At the PBEsol, quasi-harmonic to first order level, Lu5NiPb3 [P63/mcm] shows an average linear thermal expansion coefficient from 300 to 1000 K calculated with PBEsol of 13.4 ppm/°C, an average linear thermal expansion coefficient at room temperature (PBEsol) of 13.3 ppm/°C, a thermodynamic Gruneisen parameter γth from PBEsol at room temperature of 1.54 and an αV BT (300 K, PBEsol) of 2.61 MPa/K.
At the PBEsol, quasi-harmonic to first order level, Fe4ZnB4 [Pmmn] shows an average linear thermal expansion coefficient from 300 to 1000 K calculated with PBEsol of 11.1 ppm/°C, an average linear thermal expansion coefficient at room temperature (PBEsol) of 9.6 ppm/°C, a thermodynamic Gruneisen parameter γth from PBEsol at room temperature of 1.55 and an αV BT (300 K, PBEsol) of 5.85 MPa/K.
At the PBEsol, quasi-harmonic to first order level, SrZr3N4 [R-3m] shows an average linear thermal expansion coefficient from 300 to 1000 K calculated with PBEsol of 8.8 ppm/°C, an average linear thermal expansion coefficient at room temperature (PBEsol) of 7.6 ppm/°C and a thermodynamic Gruneisen parameter γth from PBEsol at room temperature of 1.79.
According to PBEsol, quasi-harmonic to first order, Ba2Cu3P4 [Ibam] has an average linear thermal expansion coefficient from 300 to 1000 K calculated with PBEsol of 16.1 ppm/°C, an average linear thermal expansion coefficient at room temperature (PBEsol) of 15.3 ppm/°C, a thermodynamic Gruneisen parameter γth from PBEsol at room temperature of 1.74 and an αV BT (300 K, PBEsol) of 3.52 MPa/K.
According to PBEsol, quasi-harmonic to first order, La2Al2I [P6_3/mmc] has an average linear thermal expansion coefficient from 300 to 1000 K calculated with PBEsol of 13.4 ppm/°C, an average linear thermal expansion coefficient at room temperature (PBEsol) of 12.8 ppm/°C and a thermodynamic Gruneisen parameter γth from PBEsol at room temperature of 1.48.
At the PBEsol, quasi-harmonic to first order level, Y2Au2Pb [P4_2/mnm] shows an average linear thermal expansion coefficient from 300 to 1000 K calculated with PBEsol of 15.4 ppm/°C, an average linear thermal expansion coefficient at room temperature (PBEsol) of 15.1 ppm/°C, a thermodynamic Gruneisen parameter γth from PBEsol at room temperature of 2.15 and an αV BT (300 K, PBEsol) of 3.81 MPa/K.
At the PBEsol, quasi-harmonic to first order level, Y2CO [R-3m] shows an average linear thermal expansion coefficient from 300 to 1000 K calculated with PBEsol of 11.7 ppm/°C, an average linear thermal expansion coefficient at room temperature (PBEsol) of 10.8 ppm/°C, a thermodynamic Gruneisen parameter γth from PBEsol at room temperature of 1.87 and an αV BT (300 K, PBEsol) of 4.41 MPa/K.
At the PBEsol, quasi-harmonic to first order level, LaRe2Si2 [Imma] shows an average linear thermal expansion coefficient from 300 to 1000 K calculated with PBEsol of 6.6 ppm/°C, an average linear thermal expansion coefficient at room temperature (PBEsol) of 6.1 ppm/°C and a thermodynamic Gruneisen parameter γth from PBEsol at room temperature of 1.29.
At the PBEsol, quasi-harmonic to first order level, NdRuSi3 [I4mm] shows an average linear thermal expansion coefficient from 300 to 1000 K calculated with PBEsol of 9.5 ppm/°C, an average linear thermal expansion coefficient at room temperature (PBEsol) of 8.8 ppm/°C, a thermodynamic Gruneisen parameter γth from PBEsol at room temperature of 1.56 and an αV BT (300 K, PBEsol) of 3.36 MPa/K.
At the PBEsol, quasi-harmonic to first order level, TmPd2Si2 [I4/mmm] shows an average linear thermal expansion coefficient from 300 to 1000 K calculated with PBEsol of 11.8 ppm/°C, an average linear thermal expansion coefficient at room temperature (PBEsol) of 11.2 ppm/°C, a thermodynamic Gruneisen parameter γth from PBEsol at room temperature of 2.04 and an αV BT (300 K, PBEsol) of 4.77 MPa/K.
According to PBEsol, quasi-harmonic to first order, La3HfSb5 [P6_3/mcm] has an average linear thermal expansion coefficient from 300 to 1000 K calculated with PBEsol of 12.6 ppm/°C, an average linear thermal expansion coefficient at room temperature (PBEsol) of 12.4 ppm/°C, a thermodynamic Gruneisen parameter γth from PBEsol at room temperature of 1.70 and an αV BT (300 K, PBEsol) of 2.53 MPa/K.
At the PBEsol, quasi-harmonic to first order level, Dy3InN [Pm-3m] shows an average linear thermal expansion coefficient from 300 to 1000 K calculated with PBEsol of 9.2 ppm/°C, an average linear thermal expansion coefficient at room temperature (PBEsol) of 8.5 ppm/°C, a thermodynamic Gruneisen parameter γth from PBEsol at room temperature of 1.36 and an αV BT (300 K, PBEsol) of 2.45 MPa/K.
At the PBEsol, quasi-harmonic to first order level, Gd3B2N4 [Immm] shows an average linear thermal expansion coefficient from 300 to 1000 K calculated with PBEsol of 9.4 ppm/°C, an average linear thermal expansion coefficient at room temperature (PBEsol) of 8.1 ppm/°C, a thermodynamic Gruneisen parameter γth from PBEsol at room temperature of 1.58 and an αV BT (300 K, PBEsol) of 3.86 MPa/K.
According to PBEsol, quasi-harmonic to first order, β-YbPdSn has an average linear thermal expansion coefficient from 300 to 1000 K calculated with PBEsol of 13.3 ppm/°C, an average linear thermal expansion coefficient at room temperature (PBEsol) of 12.8 ppm/°C, a thermodynamic Gruneisen parameter γth from PBEsol at room temperature of 1.64 and an αV BT (300 K, PBEsol) of 3.20 MPa/K.
According to PBEsol, quasi-harmonic to first order, Ni3Ti-type TiPd3 has an average linear thermal expansion coefficient from 300 to 1000 K calculated with PBEsol of 10.7 ppm/°C, an average linear thermal expansion coefficient at room temperature (PBEsol) of 10.3 ppm/°C, a thermodynamic Gruneisen parameter γth from PBEsol at room temperature of 2.31 and an αV BT (300 K, PBEsol) of 6.29 MPa/K.
At the PBEsol, quasi-harmonic to first order level, LiSmCu2P2 [P-3m1] shows an average linear thermal expansion coefficient from 300 to 1000 K calculated with PBEsol of 17.0 ppm/°C, an average linear thermal expansion coefficient at room temperature (PBEsol) of 16.0 ppm/°C, a thermodynamic Gruneisen parameter γth from PBEsol at room temperature of 1.95 and an αV BT (300 K, PBEsol) of 4.85 MPa/K.
According to PBEsol, quasi-harmonic to first order, Lu4NiGa12 [Im-3m] has an average linear thermal expansion coefficient from 300 to 1000 K calculated with PBEsol of 16.5 ppm/°C, an average linear thermal expansion coefficient at room temperature (PBEsol) of 15.9 ppm/°C, a thermodynamic Gruneisen parameter γth from PBEsol at room temperature of 1.79 and an αV BT (300 K, PBEsol) of 4.18 MPa/K.
According to PBEsol, quasi-harmonic to first order, ThNiSi2 [Cmcm] has an average linear thermal expansion coefficient from 300 to 1000 K calculated with PBEsol of 9.2 ppm/°C, an average linear thermal expansion coefficient at room temperature (PBEsol) of 8.5 ppm/°C, a thermodynamic Gruneisen parameter γth from PBEsol at room temperature of 1.66 and an αV BT (300 K, PBEsol) of 3.67 MPa/K.
At the PBEsol, quasi-harmonic to first order level, Hf3Al2 [P4_2/mnm] shows an average linear thermal expansion coefficient from 300 to 1000 K calculated with PBEsol of 9.3 ppm/°C, an average linear thermal expansion coefficient at room temperature (PBEsol) of 8.8 ppm/°C, a thermodynamic Gruneisen parameter γth from PBEsol at room temperature of 1.54 and an αV BT (300 K, PBEsol) of 3.16 MPa/K.
At the PBEsol, quasi-harmonic to first order level, IrGa2 [Cmcm] shows an average linear thermal expansion coefficient from 300 to 1000 K calculated with PBEsol of 10.6 ppm/°C, an average linear thermal expansion coefficient at room temperature (PBEsol) of 10.2 ppm/°C, a thermodynamic Gruneisen parameter γth from PBEsol at room temperature of 2.07 and an αV BT (300 K, PBEsol) of 5.36 MPa/K.
At the PBEsol, quasi-harmonic to first order level, LaNi5P3 [Cmcm] shows an average linear thermal expansion coefficient from 300 to 1000 K calculated with PBEsol of 11.4 ppm/°C, an average linear thermal expansion coefficient at room temperature (PBEsol) of 10.5 ppm/°C, a thermodynamic Gruneisen parameter γth from PBEsol at room temperature of 1.93 and an αV BT (300 K, PBEsol) of 5.52 MPa/K.
At the PBEsol, quasi-harmonic to first order level, Mg2Rh5ZnB2 [P4/mbm] shows an average linear thermal expansion coefficient from 300 to 1000 K calculated with PBEsol of 10.3 ppm/°C, an average linear thermal expansion coefficient at room temperature (PBEsol) of 9.3 ppm/°C, a thermodynamic Gruneisen parameter γth from PBEsol at room temperature of 1.82 and an αV BT (300 K, PBEsol) of 5.26 MPa/K.
At the PBEsol, quasi-harmonic to first order level, NdIrSi3 [I4mm] shows an average linear thermal expansion coefficient from 300 to 1000 K calculated with PBEsol of 8.9 ppm/°C, an average linear thermal expansion coefficient at room temperature (PBEsol) of 8.3 ppm/°C, a thermodynamic Gruneisen parameter γth from PBEsol at room temperature of 1.56 and an αV BT (300 K, PBEsol) of 3.35 MPa/K.
According to PBEsol, quasi-harmonic to first order, Zr5Pb3P [P6_3/mcm] has an average linear thermal expansion coefficient from 300 to 1000 K calculated with PBEsol of 10.2 ppm/°C, an average linear thermal expansion coefficient at room temperature (PBEsol) of 9.7 ppm/°C, a thermodynamic Gruneisen parameter γth from PBEsol at room temperature of 1.71 and an αV BT (300 K, PBEsol) of 3.19 MPa/K.
According to PBEsol, quasi-harmonic to first order, HoIn3 [Pm-3m] has an average linear thermal expansion coefficient from 300 to 1000 K calculated with PBEsol of 18.0 ppm/°C, an average linear thermal expansion coefficient at room temperature (PBEsol) of 17.7 ppm/°C, a thermodynamic Gruneisen parameter γth from PBEsol at room temperature of 1.92 and an αV BT (300 K, PBEsol) of 3.35 MPa/K.
According to PBEsol, quasi-harmonic to first order, La2NiGa10 [I4/mmm] has an average linear thermal expansion coefficient from 300 to 1000 K calculated with PBEsol of 15.4 ppm/°C, an average linear thermal expansion coefficient at room temperature (PBEsol) of 14.8 ppm/°C, a thermodynamic Gruneisen parameter γth from PBEsol at room temperature of 1.68 and an αV BT (300 K, PBEsol) of 3.61 MPa/K.
According to PBEsol, quasi-harmonic to first order, BaPt2Cd4 [P4_2/mnm] has an average linear thermal expansion coefficient from 300 to 1000 K calculated with PBEsol of 14.4 ppm/°C, an average linear thermal expansion coefficient at room temperature (PBEsol) of 14.0 ppm/°C, a thermodynamic Gruneisen parameter γth from PBEsol at room temperature of 1.81 and an αV BT (300 K, PBEsol) of 3.37 MPa/K.
At the PBEsol, quasi-harmonic to first order level, Zr5AgSn3 [P63/mcm] shows an average linear thermal expansion coefficient from 300 to 1000 K calculated with PBEsol of 9.8 ppm/°C, an average linear thermal expansion coefficient at room temperature (PBEsol) of 9.4 ppm/°C, a thermodynamic Gruneisen parameter γth from PBEsol at room temperature of 1.71 and an αV BT (300 K, PBEsol) of 3.28 MPa/K.
According to PBEsol, quasi-harmonic to first order, SrGd2B2N4 [Immm] has an average linear thermal expansion coefficient from 300 to 1000 K calculated with PBEsol of 11.0 ppm/°C, an average linear thermal expansion coefficient at room temperature (PBEsol) of 9.7 ppm/°C, a thermodynamic Gruneisen parameter γth from PBEsol at room temperature of 1.62 and an αV BT (300 K, PBEsol) of 3.85 MPa/K.
At the PBEsol, quasi-harmonic to first order level, Al8C3N4 [R-3m] shows an average linear thermal expansion coefficient from 300 to 1000 K calculated with PBEsol of 6.2 ppm/°C, an average linear thermal expansion coefficient at room temperature (PBEsol) of 4.4 ppm/°C, a thermodynamic Gruneisen parameter γth from PBEsol at room temperature of 0.90 and an αV BT (300 K, PBEsol) of 2.26 MPa/K.
At the PBEsol, quasi-harmonic to first order level, Y2PSe [I4_1/amd] shows an average linear thermal expansion coefficient from 300 to 1000 K calculated with PBEsol of 10.3 ppm/°C, an average linear thermal expansion coefficient at room temperature (PBEsol) of 9.7 ppm/°C and a thermodynamic Gruneisen parameter γth from PBEsol at room temperature of 1.47.
According to PBEsol, quasi-harmonic to first order, Y3Os [Pnma] has an average linear thermal expansion coefficient from 300 to 1000 K calculated with PBEsol of 8.9 ppm/°C, an average linear thermal expansion coefficient at room temperature (PBEsol) of 8.6 ppm/°C, a thermodynamic Gruneisen parameter γth from PBEsol at room temperature of 1.10 and an αV BT (300 K, PBEsol) of 1.76 MPa/K.